First-principles data

## HCHO/α-cristobalite SiO2(101), single-silanol density 4.9 nm⁻², coverage 0.61 per nm², intact
ωB97M-V//r2SCAN+rVV10 results
remark: the same calculation in r2SCAN+rVV10 missed its lab check; at best metastable, as a reacted form is lower in r2SCAN+rVV10
adsorption energy E_ads (negative = exothermic): -0.54 eV

## SiH(NMe2)3 adsorbed on Ge(100)-(2×1), with one Cl on each dimer atom, coverage 0.78 per nm², intact
rev-vdW-DF2//r2SCAN+rVV10 results
remark: not checked against measurements; the gap nearly closes, so it's sensitive to the cell and method
adsorption energy E_ads (negative = exothermic): -0.49 eV

## acetylacetone (enol) adsorbed on Si(100)-(2×1), with one Cl on each dimer atom, coverage 0.85 per nm², intact
r2SCAN+rVV10 results
remark: not checked against measurements
adsorption energy E_ads (negative = exothermic): -0.39 eV

## atomic Br adsorbed on fluorinated α-Al2O3(0001), with 15.3 bridging F per nm², coverage 0.73 per nm²
ωB97M-V//r2SCAN+rVV10 results
remark: not checked against measurements
adsorption energy E_ads (negative = exothermic): -0.11 eV
adsorption energy with respect to 1/2 Br2(g): 0.91 eV

## CH3OH adsorbed on the Rh(111) surface precovered with 3.0 × 10^14 CH2CHCH2/cm², 1.01 nm² cell
optB88-vdW//rev-vdW-DF2 results
remark: the same calculation in rev-vdW-DF2 missed its lab check on clean surfaces
E_ads (negative if bound): -0.55 eV

## atomic I adsorbed on Al-terminated θ-CuAl2(001) precovered with 8.2 Cl per nm², 1.46 nm² cell
optB88-vdW//rev-vdW-DF2 results
remark: the same calculation in rev-vdW-DF2 missed its lab check on clean surfaces; the surface itself rearranges; the layer rearranges into a higher form than its reference, and a lower one may exist
E_ads (negative if bound): -2.29 eV
ΔE_ads relative to the clean surface (positive = weaker adsorption): 0.54 eV

## Si(OEt)4 adsorbed on fluorinated monoclinic HfO2(001), with 7.6 bridging F per nm², coverage 0.95 per nm², intact
r2SCAN+rVV10 results
remark: not checked against measurements; one of several forms of this termination; the surface is metastable, as it has a lower form; at best metastable, as a reacted form is lower in r2SCAN+rVV10
adsorption energy E_ads (negative = exothermic): -2.06 eV

## MoO2Cl2 adsorbed on Mo(110), with half a layer of O in threefold hollows (2×1), coverage 0.89 per nm², intact
RPA@PBEsol//r2SCAN+rVV10 results
remark: not checked against measurements; partly dissociated, with a bond stretched by over 18%
adsorption energy E_ads (negative = exothermic): -2.16 eV

## GaMe3 adsorbed on bare monoclinic ZrO2(-111), coverage 0.75 per nm², intact
rev-vdW-DF2//r2SCAN+rVV10 results
remark: not checked against measurements
adsorption energy E_ads (negative = exothermic): -1.18 eV

## Al(CH3)F2 adsorbed on the Ru(0001) surface
RPBE//rev-vdW-DF2 results
remark: the same calculation in rev-vdW-DF2 missed its lab check; some starts fell apart, so it may be short-lived
E_ads (negative if bound): -0.59 eV
formation energy ΔE_f with respect to solid aluminum and gaseous CH4, HF and H2: -2.47 eV